crystal; space group; theory; result
PbHf3; No. 63; vdW-DF3-opt1; density of states within about 0.2 eV of the Fermi level 0.775 states/eV per atom
FeHfBa2O6; No. 225; CHGNet 0.3.0 (machine-learned potential); lowest optical phonon at the zone centre (negative if imaginary) 93.16 cm⁻¹